1. HCl-dosed β-Si₃N₄(0001) with 6.0 nm⁻² OH and 6.0 nm⁻² NH, at HCl coverage 2.7 nm⁻², 1.50 nm^2 surface supercell: r²SCAN+rVV10 (remark: a rebuilt layer, which a real surface needn't reach; the starting surface has a lower form) avg. Bader partial charge prior to modification, surface N binding 1 added H -2.42 e, mean Bader charge of surface N bonded to 1 added H, after modification -2.03 e, mean interatomic distance, prior to modification, along the N–Si back bonds that stay intact, for surface N binding 1 added H 1.729 Å, mean interatomic distance along intact N–Si back bonds in the modified surface, for surface N binding 1 added H 1.691 Å
2. zinc-blende InP (space group F-43m), vacancy of In next to interstitial H, charge -1, spin 1/2, about Cs symmetry, nucleus: In with 4 P at 2.53 to 2.59 Å, 6.41 Å from the atom with the most spin, mean of 2 alike: DD-PBE0 on HSE06 geometries (remark: the isotropic part lacks core polarization) Fermi contact hyperfine parameter a of ¹¹⁵In 31.2 MHz, ¹¹⁵In dipolar hyperfine coupling T (A∥ = A_iso + 2T) 4.15 MHz
3. oxidative addition RuCl₄(g) + HCl(g) → RuHCl₅(g): ωB97X-D3(BJ) (remark: spin-contaminated; a species has a lower, rearranged form) Hirshfeld partial charge on Ru in the reaction product 0.52 e
4. bare, unpassivated (110) GaAs, F atom (bonded to As of the surface) of reacted ClF3 (split into Cl (on As), F (on As) and 2 × F (on Ga)), surface coverage 0.74 nm⁻²: HSE06 ΔSCF on r²SCAN+rVV10 geometries (remark: its lab check passed, but had no case like this; other products may be lower) F 1s binding energy (referenced to the vacuum level of the adsorbate-free surface, calibrated to one measured line) 689.04 eV
5. C54 TiSi₂(001)/3C-SiC(111) (Si-terminated) coincidence interface with Mo at a substitutional Ti site, Ti-site substitutional, d = 3.4 Å from the interface plane, solute density 1 per 0.59 nm², commensurate at 3:7 surface cells, rotated through 10.7°, SiC lattice strained by 1.6% and 1%, axes labelled so a < b < c: r2SCAN meta-GGA (remark: not checked against measurements; an idealized interface, with no sites tried inside the SiC) E_seg vs. substitutional solute in bulk TiSi₂ (E_seg < 0: segregation favored) 0.07 eV
6. gas-phase reaction between Sn(CH₃)₄ and SiHCl yielding the insertion product Sn(SiHClCH₃)(CH₃)₃: ωB97M-V//ωB97X-D3(BJ) ΔH_rxn at 298 K -223.1 kJ/mol, reaction free energy ΔG at 100 °C and 1 bar -167.3 kJ/mol, reaction free energy ΔG at 200 °C and 1 bar -151.6 kJ/mol, reaction free energy ΔG at 300 °C and 1 bar -136.0 kJ/mol, reaction free energy ΔG at 400 °C and 1 bar -120.3 kJ/mol
7. O monovacancy near the interface of Al₂O₃-capped, In-terminated InP(001), 3.3 Å into the amorphous Al2O3 from interface 2, the lower cation-terminated (001) face of InP against Al2O3, at a site bonded to 3 Al: HSE06 hybrid DFT (remark: one site in one model) net spin magnetic moment in charge state +1 1 Bohr magnetons, minimum aluminum–aluminum separation across the vacancy in the +1 charge state 2.81 Å, maximum Hirshfeld spin moment on a single atom (Al), charge state +1 0.29 Bohr magnetons
8. zinc-blende Si₀.₅Ge₀.₅, H-Ga pair (Hᵢ–Ga_Si), an ordered alloy, charge -1, spin 1/2, about Cs symmetry, nucleus: Si with 4 Ge at 2.39 to 2.40 Å, 8.23 Å from the atom with the most spin, mean of 2 alike: HSE06 hybrid DFT (remark: this charge is never the stable one; probably depends on the cell's size; the isotropic part lacks core polarization) A_iso(²⁹Si) -28.1 MHz, ²⁹Si dipolar hyperfine coupling T (A∥ = a_iso + 2T) -1.17 MHz